## Ga substituting for one Ta atom at a depth of 4.0 Å in Al-terminated Al₃Ta(110), relaxed Ga position: off-site
rev-vdW-DF2 results
remark: this method missed its lab check on pure metals
formation energy of substitutional Ga at the Ta site relative to GaH₃(g) − 3/2 H₂(g) and Ta(s): 0.43 eV

## B in place of one Al atom 4.1 Å below the Al/Co-terminated CoAl(110) surface
r2SCAN+rVV10 on rescaled rev-vdW-DF2 geometries results
remark: the same calculation in rev-vdW-DF2 missed its lab check on pure metals; the slab may have a lower magnetic state
formation energy of substitutional B at the Al site relative to BH₃(g) − 3/2 H₂(g) and Al(s): 1.08 eV

## Hf_Si defect in the topmost plane of the Si-terminated (10-12) surface of TaSi₂
r2SCAN+rVV10 on rescaled rev-vdW-DF2 geometries results
remark: the same calculation in rev-vdW-DF2 missed its lab check on pure metals
formation energy of substitutional Hf on the Si site (referenced to the elemental solids): 1.29 eV
impurity segregation energy, E(this site) − E(same site type 4.2 Å deep): -0.31 eV

## C in place of one Si atom 1.9 Å below the Co/Si-terminated CoSi2(110) surface
RPBE on rescaled rev-vdW-DF2 geometries results
remark: the same calculation in rev-vdW-DF2 missed its lab check on pure metals
substitutional defect formation energy (μ_C from gaseous CH₄ minus 2 H₂, μ_Si from bulk solid Si): 3.71 eV
impurity segregation energy, E(this site) − E(same site type 3.8 Å deep): -0.37 eV

## single Pd-for-Ti substitution 4.7 Å under the terminating Si plane of C54 TiSi₂(111), c > b > a cell setting
RPBE on rescaled rev-vdW-DF2 geometries results
remark: the same calculation in rev-vdW-DF2 missed its lab check on pure metals; the clean surface is partly reconstructed
formation energy of substitutional Pd on the Ti site (referenced to the elemental solids): 1.56 eV

## Si-terminated MnP-type RhSi(011) with one Si atom replaced by Ru at a depth of 4.2 Å, axis convention b < a < c
BEEF-vdW on rescaled rev-vdW-DF2 geometries results
remark: the same calculation in rev-vdW-DF2 missed its lab check on pure metals
formation energy of substitutional Ru on the Si site (referenced to the elemental solids): 3.81 eV

## Mg substituting for one Pt atom in the first layer of the Pt(111) surface
rev-vdW-DF2 results
remark: this method missed its lab check on pure metals
formation energy of substitutional Mg on the Pt site (referenced to the elemental solids): -2.41 eV
impurity segregation energy, E(this site) − E(same site type 4.6 Å deep): 0.08 eV

## Ti substituting for one Ir atom 4.6 Å beneath the stepped Ir(211) surface
r2SCAN+rVV10 on rescaled rev-vdW-DF2 geometries results
remark: the same calculation in rev-vdW-DF2 missed its lab check on pure metals
formation energy of substitutional Ti on the Ir site (referenced to the elemental solids): -2.71 eV